tetragonal BiAg2SrP [I4mm, #107], cell parameters taken from SrPd2BiP by DFT-r2SCAN → mean nearest-neighbour (NN) spacing 2.685 angstrom, average nearest-neighbor distance at the 2-coordinate Ag site 2.477 angstrom